{"compound": "C10H10Br2CdN2S2", "space_group": "Fdd2, orthorhombic", "method": "r2SCAN+rVV10", "hole effective mass along the c axis [m0]": 2.0, "hole effective mass along a [m0]": 2.3, "hole effective mass along the b axis [m0]": 40}
{"compound": "MgMn6Nb4O18", "space_group": "P3, trigonal", "method": "r2SCAN+U", "effective mass of holes in the a–b plane [m0]": 5.3}
{"compound": "C14H15BrO3", "space_group": "P21", "method": "r2SCAN+rVV10", "m* of holes at 3° from the a-axis [m0]": 7.8, "hole effective mass along the b axis [m0]": 8.4}
{"compound": "K2Ho2US6", "space_group": "C2/m, monoclinic", "method": "r2SCAN+rVV10", "hole effective mass along the b axis [m0]": 35}
{"compound": "Na3NiCo3O8", "space_group": "R-3m", "method": "r2SCAN+U", "effective mass of holes in the a–b plane [m0]": 4.9, "hole effective mass along the c axis [m0]": 3.8}
{"compound": "Li3CoCr3O8", "space_group": "R-3m, rhombohedral", "method": "r2SCAN+U", "effective mass of holes in the a–b plane [m0]": 3.4, "hole effective mass along the c axis [m0]": 5.3}
{"compound": "MgGa2Te2Se2", "space_group": "C2, monoclinic", "method": "r2SCAN+rVV10", "m* of holes at 3° from the a-axis [m0]": 0.21, "hole effective mass along the b axis [m0]": 1.1, "effective hole mass along a direction tilted 3° from the normal to the a–b plane [m0]": 7.1}
{"compound": "C12H16N2O4", "space_group": "P21/c", "method": "r2SCAN+rVV10", "m* of holes at 11° from the a-axis [m0]": 2.8, "effective hole mass along a direction tilted 11° from the normal to the a–b plane [m0]": 5.0, "hole effective mass along the b axis [m0]": 7.0}
{"compound": "CsIn(HPO4)2", "space_group": "P-1, triclinic", "method": "r2SCAN", "hole effective mass at 6° from the b axis [m0]": 7.5, "hole mass 14° off [1−11] [m0]": 45}
{"compound": "RbTaN2", "space_group": "I-42d", "method": "r2SCAN", "effective mass of holes in the a–b plane [m0]": 0.80, "hole effective mass along the c axis [m0]": 1.3}
{"compound": "Na2Tl2OBr2", "space_group": "I4/mmm, tetragonal", "method": "r2SCAN+rVV10", "effective mass of holes in the a–b plane [m0]": 14, "hole effective mass along the c axis [m0]": 2.0}
{"compound": "NiSc2SnO6", "space_group": "R3, rhombohedral", "method": "r2SCAN+U", "effective mass of holes in the a–b plane [m0]": 12, "hole effective mass along the c axis [m0]": 6.7}
{"compound": "PbOs(PO4)2", "space_group": "C2/m, monoclinic", "method": "r2SCAN", "hole effective mass along the c axis [m0]": 1.0, "hole effective mass along the b axis [m0]": 2.9, "hole effective mass along a* [m0]": 26}
{"compound": "SrCoO3", "space_group": "C2221", "method": "r2SCAN+U", "hole effective mass along a [m0]": 8.4, "hole effective mass along the b axis [m0]": 9.7}
{"compound": "Ag5AuF8", "space_group": "I-4, tetragonal", "method": "r2SCAN", "effective mass of holes in the a–b plane [m0]": 7.0, "hole effective mass along the c axis [m0]": 7.3}
{"compound": "BiIrCl6", "space_group": "C2", "method": "r2SCAN+rVV10", "effective hole mass along a direction tilted 16° from the normal to the a–b plane [m0]": 2.2, "m* of holes at 16° from the a-axis [m0]": 2.9, "hole effective mass along the b axis [m0]": 4.8}
{"compound": "C8H14N4O4S2Zn", "space_group": "C2/c, monoclinic", "method": "r2SCAN+rVV10", "hole effective mass along the b axis [m0]": 3.8, "mh at 4° to [001] [m0]": 6.6, "m* of holes at 4° from the normal to (100) [m0]": 15}
{"compound": "calcium hafnium oxide", "space_group": "R-3, rhombohedral", "method": "r2SCAN", "effective mass of holes in the a–b plane [m0]": 2.7, "hole effective mass along the c axis [m0]": 8.2}
{"compound": "Rb5RuO4F2", "space_group": "Amm2", "method": "r2SCAN", "hole effective mass along the c axis [m0]": 7.1}
{"compound": "BiC3N3H6S6", "space_group": "P-1, triclinic", "method": "r2SCAN+rVV10", "hole mass 16° off [110] [m0]": 3.6, "m* of holes at 26° from the normal to (100) [m0]": 4.9, "effective hole mass along a direction tilted 17° from the normal to the a–b plane [m0]": 13}
{"compound": "Ba3CoO4", "space_group": "C2/c, monoclinic", "method": "r2SCAN+U", "hole mass 12° off [10−1] [m0]": 3.3, "hole mass 19° off [101] [m0]": 7.2, "hole effective mass along the b axis [m0]": 18}
{"compound": "Bi2Se2S", "space_group": "R-3m", "method": "r2SCAN+rVV10", "effective mass of holes in the a–b plane [m0]": 0.31, "hole effective mass along the c axis [m0]": 0.46}
{"compound": "AgRhCl4", "space_group": "C2/m, monoclinic", "method": "r2SCAN+rVV10", "hole effective mass along the b axis [m0]": 1.0, "mh at 2° to [001] [m0]": 1.3, "m* of holes at 2° from the normal to (100) [m0]": 12}
{"compound": "K3MgBr5", "space_group": "I4/mcm", "method": "r2SCAN+rVV10", "effective mass of holes in the a–b plane [m0]": 2.5, "hole effective mass along the c axis [m0]": 2.6}